Simulation summary

- a-Ta2O5 slab with 4.7 surface OH per nm², reaction O-H* + HfCl4 → O-HfCl3* + HCl at a full inhibitor layer of butylphosphonic acid (bound by BuPO3H2 + OH* → PC4H10O3* + H2O; 4.7 per nm²), less one molecule per cell,, 1.27 nm² cell: optB88-vdW//r²SCAN+rVV10 (remark: not checked against measurements; one patch of a glass that a learned potential made; the reference layer relaxed to a lower form; the slab has a lower form) overall energy change of reaction from isolated reactants to isolated products 0.47 eV
- rutile SnO2 [P42/mnm], W on Sn's site, charge +2, no free-carrier scattering, 1e20 defects/cm³, averaged over directions: PBEsol (partly with r²SCAN force constants) + T-matrix and Boltzmann transport (remark: the same calculation in r2SCAN missed its lab check on dopants that give free carriers; the defect's scattering is probably a little low; the change in the bonds probably reaches beyond the atoms calculated) lattice thermal conductivity κL at 300 K including only the force-constant perturbation of the defect 28.9 W/m-K
- gas-phase reaction Hf(CH3)2Cp2 + cyclo[NHSiH2NHSiH2] → Hf(NHSiH2NHSiH2(cyclo[CHCHCHCHCH]))(CH3)2Cp, second reactant: a molecular model of a silazane ring of two Si; surface modeled: silicon nitride: transition-state theory with Eckart tunneling on PW6B95-D3(BJ)//ωB97X-D3(BJ) (remark: not checked against measurements; another of the model's groups binds in the highest saddle, which may lie too low; a structure keeps a stray imaginary mode; part of the path wasn't followed, so the barrier may be higher) log10 of the bimolecular rate constant in cm³/(molecule·s) at 100 °C (high-pressure limit) -27.6, log10 of the bimolecular rate constant in cm³/(molecule·s) at 200 °C (high-pressure limit) -25.2, log10 of the bimolecular rate constant in cm³/(molecule·s) at 300 °C (high-pressure limit) -23.6, log10 of the bimolecular rate constant in cm³/(molecule·s) at 400 °C (high-pressure limit) -22.5
- zinc-blende Si0.5Ge0.5, Fe at an interstitial site, an ordered alloy, charge 0, spin 1, about Td symmetry, nucleus: Ge with 4 Si at 2.40 Å, 4.8 Å from the atom with the most spin, mean of 4 alike: DD-PBE0 on HSE06 geometries site spin magnetisation (Voronoi-cell integration) 0.000 electrons
- (0001) surface of α-quartz (SiO2) with 9.7 geminal silanol groups per nm², surface O atom (bonded to H, and to O of the adsorbate; accepting an H bond from O, donating an H bond to O; 0.1 Å above the adsorbate-free surface's top heavy atom) beside reacted atomic O (turned into HO2 (with OH from the slab, on Si)), coverage 0.70 per nm²: r²SCAN ΔSCF on r²SCAN+rVV10 geometries (remark: its lab check passed, but had no case like this; other products may be lower; less sure, as electrons probably drifted into a level that the hole pulls down) O 1s XPS peak position on a binding-energy scale zeroed at the adsorbate-free surface's vacuum level and calibrated with one measured line 539.51 eV, O 1s binding energy shift relative to the substrate peak 1.50 eV, core-hole screening contribution to the O 1s BE shift relative to the substrate signal 0.04 eV
- amorphous InGaZnO4 of low density (5.24 g/cm³), O atom (bonded to 1 In, 1 Ga and 1 Zn at 1.84 to 2.20 Å), defect-free, quenched sample 4: r2SCAN (remark: such values missed their lab check; a learned potential made the glass) nuclear quadrupole coupling constant C_Q of ¹⁷O 3.78 MHz, EFG asymmetry parameter η 0.38
- a-InZnO (In:Zn = 2:1), O atom (bonded to 3 In at 2.04 to 2.15 Å), defect-free, quenched sample 1: r2SCAN (remark: such values missed their lab check; a learned potential made the glass) nuclear quadrupole coupling constant C_Q of ¹⁷O 4.59 MHz, EFG asymmetry parameter η 0.49
- NH2/NH-terminated a-Si3N4 (4.3 NH2 nm⁻², 4.3 NH nm⁻²), etch step (*N)Si(OH)3 + H2O(g) → *NH + Si(OH)4(g) (H2O breaking the last Si-N back bond; once the site has reacted with 2 H2O), at the Si that starts bonded to O at 1.62, O at 1.64, O at 1.64 and N at 1.75 Å, whose 1.75 Å bond breaks, 1.16 nm² cell: HSE06-D3(BJ)//r²SCAN+rVV10 with a ωB97M-V cluster correction (remark: not checked against measurements; one patch of a glass that a learned potential made; one site of one small amorphous model; the surface is metastable, as it has a lower form) E_ads = E(surface + reactant) − E(surface) − E(reactant) -0.47 eV
- 3C-silicon carbide [#216], O at an interstitial site, with the pure elements as reservoirs: r²SCAN with HSE06 band edges (remark: a lower state may be missing; not checked against measurements) formation energy with the Fermi level at midgap 1.28 eV, energetically most favorable charge state, Fermi level halfway between VBM and CBM 0.00 e
- H-terminated Si(111), reaction AsH3(g) + H* → AsH2* + H2(g) (exchange with a surface group; the two bonds swap partners) at a surface Si atom, 1.15 nm² cell: transition-state theory on rev-vdW-DF2//r²SCAN+rVV10 (remark: not checked against measurements) common logarithm of the reaction rate in s⁻¹ per open site under 1 Torr of reactant gas at 400 °C -9.3, common logarithm of the reaction rate in s⁻¹ per open site under 1 Torr of reactant gas at 600 °C -6.3, common logarithm of the reaction rate in s⁻¹ per open site under 1 Torr of reactant gas at 800 °C -4.4, common logarithm of the reaction rate in s⁻¹ per open site under 1 Torr of reactant gas at 1000 °C -3.1
- gas-phase reaction AlCl2(NSi2H6) → AlCl2 + NSi2H6, NSi2H6: disilylamido: r²SCAN-D4//PBE0-D3(BJ) (remark: not checked against measurements) BDE_298 435.0 kJ mol⁻¹
- gaseous Mg(OMe)2, name: dimethoxomagnesium: ωB97X-D3(BJ) Hirshfeld partial charge on magnesium 0.82 e, Hirshfeld charge per OMe ligand -0.41 e
- gaseous GaCl2Br, name: bromodichlorogallium: ωB97X-D3(BJ) Hirshfeld partial charge on gallium 0.50 e, Hirshfeld charge q(Cl) per atom -0.18 e, Hirshfeld partial charge on bromine -0.14 e
- EtCOOH adsorbed on bare NiSi(010), in the setting Pnma, whose b is the shortest axis, coverage 0.89 per nm², intact: r²SCAN+rVV10 (remark: the thin slab distorts; the surface is metastable, as it has a lower form; at best metastable, as a reacted form is lower in r2SCAN+rVV10; a bond of the surface opens) shortest O-Ni bond length between adsorbate and surface 2.08 angstrom, shortest C-Si bond length between adsorbate and surface 2.01 angstrom, shortest O-Si bond length between adsorbate and surface 1.70 angstrom, largest C-O bond length change upon adsorption 0.190 angstrom, largest Δr(C–C) upon adsorption 0.014 angstrom
- gas-phase release of a singly charged chlorine cation from HfCl(OH)3⁺ to form Hf(OH)3: ωB97M-V//ωB97X-D3(BJ) (remark: not checked against measurements) 0 K dissociation energy 7.78 eV
- a-Si:H with 10 at.% H (H12Si108 model), reaction Si-Si + NH3 → Si-NH2 + H-Si of one molecule with one Si-Si bond, at one 2.33 Å bond picked as typical, with the attacked Si bonded to 4 Si, and the leaving Si to 4 Si at angles of 98°, 99° and 102° to the bond, with the molecule beside it, before it reacts: r²SCAN+rVV10 (remark: a learned potential made the glass) atoms-in-molecules (AIM) charge on the Si undergoing attack -0.08 e, Bader charge q(Si) of the leaving atom 0.22 e, net atomic charge of the molecule's N from Bader analysis -1.20 e, q_Bader(transferred H) 0.40 e
- amorphous Al2O3 with 7.2 OH per nm², reaction C6H13S* + H2 → HexSH + H* at a full inhibitor layer of hexanethiol (bound by HexSH + OH* → C6H13S* + H2O; 4.5 per nm²), 1.11 nm² cell, gas at 10 Pa: transition-state theory on HSE06-D3(BJ)//r²SCAN+rVV10 (remark: r2SCAN+rVV10 missed its lab check on layers' densities and losses; an upper limit; one patch of a glass that a learned potential made; the slab has a lower form) log10 of the reaction probability per impingement at T = 250 °C -19.0
- amorphous In-Ga-Zn oxide (In:Ga:Zn = 1:1:2), Zn atom (bonded to 4 O; to 5 O without the defect; 2.36 Å from the defect) at an O vacancy holding two H (charge 0; as two H on metals; the missing O was bonded to 1 In, 1 Ga and 2 Zn; nearest metals In at 1.9 Å, Zn at 2.4 Å, Zn at 2.4 Å, Ga at 2.7 Å and Zn at 3.4 Å): LAK on r²SCAN geometries (remark: such values missed their lab check; a learned potential made the glass; includes a lasting rearrangement of the glass) ⁶⁷Zn NQCC (C_Q) -22.9 MHz
- one Rh atom on free-standing monolayer h-BN with a Stone-Wales defect, where it lands from above, in a periodic sheet of 72 atoms: HSE06+rVV10 on r²SCAN+rVV10 geometries (remark: the atom heals the defect) highest occupied level relative to vacuum on the atom side -5.23 eV, LUMO energy relative to the vacuum level on the atom's side -2.48 eV
- gas-phase reaction SiH2Br2 → SiH2Br + Br: PBE0-D3(BJ) d_reactant(Si-Br), leaving ligand 2.205 angstrom, cumulative Wiberg-Mayer bond order of the leaving ligand to the remaining fragment 0.95, relaxed stretching force constant of the bond being broken 237 N/m, Bader charge of the leaving ligand in the reactant -0.70 e, electronic dissociation energy to unrelaxed fragments 396 kJ mol⁻¹
- AlMe2Cl adsorbed on hydroxylated monoclinic ZrO2(-111), with 4.5 bridging OH per nm², coverage 0.75 per nm², intact: ωB97M-V//r²SCAN+rVV10 (remark: not checked against measurements; partly dissociated, with a bond stretched by over 18%; counts from the monomer, though the vapour can be largely dimers; a bond of the surface opens) E_slab+ads − E_slab − E_ads,free -2.93 eV
- AlH2(N(CH3)2)* → AlH(N(CH3)2)* + H* on Al/Sc-terminated Al3Sc(111): harmonic transition-state theory on RPBE//rev-vdW-DF2 base-10 logarithm of the forward reaction rate constant in s⁻¹ at 200 °C 11.3, base-10 logarithm of the forward reaction rate constant in s⁻¹ at 300 °C 11.7, base-10 logarithm of the forward reaction rate constant in s⁻¹ at 400 °C 12.0, base-10 logarithm of the per-site reverse rate constant in s⁻¹ at 300 °C and unit coverages 9.5, log10 of the probability of reaction per surface impingement from the gas at 300 °C 0.0
- TaC [Fm-3m], randomly placed H atoms on C sites, 5.8 per 100 lattice sites, or 12% of the C sites: PBEsol typical dNN(H–H) 3.15 angstrom, typical separation of H from its nearest C neighbour 3.03 angstrom, typical separation of H from its nearest Ta neighbour 2.08 angstrom, typical dNN(C–C) 3.11 angstrom, typical separation of C from its nearest Ta neighbour 2.18 angstrom, typical dNN(Ta–Ta) 3.08 angstrom
- diamond (carbon), substitutional W dopant, in its lowest form at each charge: r2SCAN Ω_rel at q = 0 15.5 Å³, dE_f/dε for biaxial strain in the (001) plane, tension positive, q = 0 -776 meV/%, formation energy change per unit tensile strain under [110] uniaxial stress, defect charge 0 -383 meV/%